Crystal & Space group & System & Method & Remark & Result & experimental value \\
\hline
C2H2O4 & P21/c & at 1 GPa & GW (G₀W₀@HSE06) & - & calculated band gap 7.23 eV & - \\
CdHg₂Te₃ & I4̄m2, no. 119 & - & DFT-PBEsol & - & formation energy -0.22 eV/atom & - \\
AgAl₂B₆ & P6/mmm, no. 191 & - & DFT-HSE06 & - & volume 9.1 Å³/atom & - \\
NbO & Pm-3m & +3% biaxial strain in the (110) plane & DFT (LDA) & - & lowest optical phonon at the zone centre (negative if imaginary) 131.7 cm⁻¹ & - \\
ordered BaRhSi₁.₅Ge₁.₅ & C2, no. 5 & -1.5% uniaxial strain along [001] & DFT-PBEsol & - & lowest optical phonon at the zone centre (negative if imaginary) 85.80 cm⁻¹ & - \\
ZrCu₅Ga & P4/mmm, no. 123 & - & DFT-HSE06 & doubtful: it relaxed to a cell whose proportions differ from the given one's by over 8% & formation energy 0.13 eV/atom & - \\
ScTiZr₆Cu₄ & I4mm, no. 107 & +2.4% biaxial strain in the (001) plane, other dimensions held & DFT (LDA) & - & density of states within about 0.4 eV of the Fermi level 0.811 states/eV per atom & - \\
ordered CdSe₀.₇₅S₀.₂₅ & Amm2, no. 38 & - & WC & doubtful: it includes the strain energy of another functional's geometry & energy of mixing from CdS and CdSe in the P42/mnm structure 4.322 meV/atom & - \\
LaPt₃P & P4mm, no. 99 & - & DFT-HSE06 & - & calculated band gap 0.00 eV & LaPt3P (antiperovskite-based tetragonal, P4/nmm): band gap = 0 eV (a metal, no gap) \\
LiBiTe₂ & R3̄m, no. 166 & - & PBEsol on HSE06 bands + SOC & - & electron mobility at 300 K (mean over directions) 203.6 cm²/(V s); electron mobility at 300 K (in the basal plane) 256.9 cm²/(V s); electron mobility at 300 K (along c) 96.83 cm²/(V s); hole mobility at 300 K (mean over directions) 24.29 cm²/(V s); hole mobility at 300 K (in the basal plane) 25.72 cm²/(V s); hole mobility at 300 K (along c) 21.42 cm²/(V s) & - \\
Al₆P₂As₃Sb & P4̄m2, no. 115 & - & PET-OMAD-S+D3(BJ) (machine-learned potential) & - & elastic constant C44 47.36 GPa; Poisson's ratio (Hill average) 0.296; Vickers hardness (empirical estimate) 5.259 GPa; longitudinal speed of sound in a polycrystal 5.827 km/s; transverse speed of sound in a polycrystal 3.138 km/s; elastic Debye temperature 370.5 K & - \\
ZrAgCu₄ & F4̄3m, no. 216 & - & PET-OMat-S (machine-learned potential) & - & lowest optical phonon at the zone centre (negative if imaginary) 106.3 cm⁻¹ & - \\
Ba2CdCu & R3m & - & DFT-HSE06 & - & formation energy -0.15 eV/atom & - \\
KLiBeTe₂ & P3m1, no. 156 & - & vdW-DF3-opt2 & - & elastic constant C13 14.61 GPa; elastic constant C33 53.81 GPa; elastic constant C44 17.78 GPa; Poisson's ratio (Hill average) 0.271; longitudinal speed of sound in a polycrystal 3.573 km/s; transverse speed of sound in a polycrystal 2.004 km/s & - \\
V₂SiSb₃ & P4̄m2, no. 115 & - & DFT-r2SCAN & - & formation energy -0.01 eV/atom & - \\
TaAu₅ & P6̄2m, no. 189 & - & DFT-HSE06 & - & formation energy -0.02 eV/atom & - \\